DFT results

non-SCC DFTB (tight binding) run on 2H-SiC [P63mc], starting prototype: wurtzite finished: E − E(P63mc) = 10.78 meV atom⁻¹
r2SCAN run on B1-MoN (remark: doubtful: it includes the strain energy of another functional's geometry) finished: E − E(P63mc) = 425.2 meV atom⁻¹